* C (carbon) (Fmmm), shear strain of +3% between the [010] and [001] directions: rVV10 lowest zone-center optical phonon frequency (negative if imaginary) 861.6 cm-1
* InAu2 (P63/mmc), same cell size and shape as Cu2In: optB88-vdW D(E) averaged from about 0.2 eV below to about 0.2 eV above E_F 0.169 states/eV per atom
* InNbO4 (indium niobate) (P2/c), shear strain of +3.6% between the [001] and [010] directions: GGA-PBE (remark: doubtful) direction-averaged hole mass m_h (harmonic mean) 2.093 m0
* InSc4N5 (I4/m): GGA-PBEsol direction-averaged hole mass m_h (harmonic mean) 0.439 m0, Hill-averaged shear modulus G_H 142.1 GPa, polycrystalline Young's modulus (Hill) 346.3 GPa, elastic tensor component C11 379.7 GPa, elastic tensor component C12 113.0 GPa
* AlGaInN3 (P3m1), biaxially strained by -0.75% in the (0001) plane: GGA-PBE strain-induced change in total energy 1.619 meV/atom, ⟨σ_∥⟩ (tension positive) -2.601 GPa
* In2GaAlP4 (Cm): HSE computed direct band gap 2.095 eV
* VW3Se8 (P3m1): PBE+D3(BJ) magnetic moment 0.07 μ_B/atom
* BiRuO3 (R3c): r²SCAN D(E) averaged from about 0.2 eV below to about 0.2 eV above E_F 0.650 states/eV per atom
* SnGe2Si3N8 (C2), biaxially strained by -2% in the (001) plane: WC effective mass of electrons 0.37 m0
* hcp elemental silver, biaxially strained by +0.75% in the (0001) plane: GGA-PBE lowest zone-center optical phonon frequency (negative if imaginary) 66.75 cm-1
* Cs5RbBr6 (P2/m): AM05 computed energy band gap 4.17 eV
* MgPb2SSe2 (Immm): PBE0@PBE computed direct band gap 2.098 eV
* PbReS2Se2 (P3m1): MS2 computed energy band gap 0.00 eV
* rhombohedral bismuth(III) selenide, biaxially strained by -0.8% in the (0001) plane: PBE+D3(BJ) strain perpendicular to the (0001) plane 0.849 %
* SiGe3 (P-4m2): LAK cell volume per atom 23.2 Å³ per atom
* TiGa3O6 (R3), on the lattice of TiIn3O6: GGA-PBE D(E) averaged from about 0.2 eV below to about 0.2 eV above E_F 0.203 states/eV per atom